Task: estimate the r²SCAN result for La₂PtSn₄ intermetallic in Amm2.
Answer: wavelength of the reflectance dip 450 nm and reflectivity at the dip 46 %

Task: estimate the r²SCAN result for La₂PdIn intermetallic in P4/mmm.
Answer: wavelength of the reflectance dip 530 nm and reflectivity at the dip 54 %

Q: What does r²SCAN give for ZrPdCu₄ intermetallic in F4̄3m?
A: The wavelength of the reflectance dip is 450 nm and the reflectivity at the dip is 49 %.

Q: What does r²SCAN give for copper tin sulfide (Cu₂SnS₃) in Imm2?
A: The wavelength of the reflectance dip is 610 nm and the reflectivity at the dip is 25 %.

Q: What does r²SCAN give for vanadium germanide (VGe₂) in I4/mcm?
A: The wavelength of the reflectance dip is 460 nm and the reflectivity at the dip is 52 %.

Q: What does r²SCAN give for LaCuAg₂ intermetallic in C2/c?
A: The wavelength of the reflectance dip is 410 nm and the reflectivity at the dip is 43 %.

Task: estimate the r²SCAN result for NbNiCuZn intermetallic in P4mm.
Answer: wavelength of the reflectance dip 480 nm and reflectivity at the dip 41 %

Task: estimate the r²SCAN result for lanthanum nickel silver carbide (La₂NiAgC) in P4/mmm.
Answer: wavelength of the reflectance dip 660 nm and reflectivity at the dip 49 %

Task: estimate the r²SCAN result for Ba₂CuAu₆Ga intermetallic in R3̄m.
Answer: wavelength of the reflectance dip 660 nm and reflectivity at the dip 50 %

Task: estimate the r²SCAN result for barium zinc indium germanide (Ba₃Zn₂In₂Ge₄) in P3̄m1.
Answer: wavelength of the reflectance dip 490 nm and reflectivity at the dip 42 %

Task: estimate the r²SCAN result for MgHfCoIr in F-43m.
Answer: wavelength of the reflectance dip 400 nm and reflectivity at the dip 38 %

Task: estimate the r²SCAN result for Rh₂TiAl intermetallic in Fm3̄m.
Answer: wavelength of the reflectance dip 500 nm and reflectivity at the dip 39 %